Calculated properties

At the r2SCAN level, N at the fcc Au Σ5 (210)[001] symmetric tilt GB (solute coverage of one atom per 0.76 nm²) (remark: not checked against measurements) shows a surface segregation energy from an interstitial site in bulk Au, solute at its most stable site on either fracture surface (negative if bound) of -1.24 eV.